Simulation summary

| formula | theory | remark | result |
|---|---|---|---|
| breakdown of B2 already adsorbed on mixed aluminum/cobalt-terminated CoAl(110) into 2 adsorbed boron atoms | rev-vdW-DF2 | the saddle has no imaginary mode on a rigid slab | TS bond distance of the cleaving B–B bond 2.04 Å; net charge on the adsorbate at the saddle point (Bader partitioning) -0.90 e; change in forward activation energy on including zero-point energy -0.06 eV |
| the reaction BBB* → B2* + B* on Si-terminated TaSi2(10-12) | rev-vdW-DF2 | the saddle has no imaginary mode on a rigid slab | TS bond distance of the cleaving B–B bond 2.72 Å; net charge on the adsorbate at the saddle point (Bader partitioning) -3.23 e; change in forward activation energy on including zero-point energy -0.01 eV |
| reaction B2* → 2 B* on Al-terminated θ-CuAl2(001) | rev-vdW-DF2 | the saddle has no imaginary mode on a rigid slab; the surface itself rearranges; the barrier may be too low, as DFT didn't follow the whole path | TS bond distance of the cleaving B–B bond 2.58 Å; net charge on the adsorbate at the saddle point (Bader partitioning) -4.18 e; change in forward activation energy on including zero-point energy -0.05 eV |
| reaction B2* → 2 B* on Si-terminated NbSi$_{2}$(10$\bar{1}$2) | rev-vdW-DF2 | the surface itself rearranges; a lower path, on which other bonds change too, may exist | TS bond distance of the cleaving B–B bond 2.38 Å; rigid-slab imaginary frequency at the first-order saddle point, given as a positive number 96 cm⁻¹; net charge on the adsorbate at the saddle point (Bader partitioning) -2.19 e; change in forward activation energy on including zero-point energy -0.05 eV |
| BBB* → B2* + B* on Rh(111) | rev-vdW-DF2 | - | TS bond distance of the cleaving B–B bond 2.15 Å; rigid-slab imaginary frequency at the first-order saddle point, given as a positive number 253 cm⁻¹; net charge on the adsorbate at the saddle point (Bader partitioning) 0.64 e; change in forward activation energy on including zero-point energy -0.03 eV |